First-principles data

When a surface Ru atom (bonded to H, 6 Al and 4 Ru, and to 2 C of the adsorbate; 0.2 Å above the adsorbate-free surface's top heavy atom) beside reacted ZnEt2 (split into C2H5Zn (on Ru) and C2H5 (on Ru)) on clean RuAl(110) (coverage 1.00 per nm²) is calculated with r2SCAN+rVV10 (remark: other products may be lower), the Ru-C bond length to adsorbate (max) is 2.36 angstrom.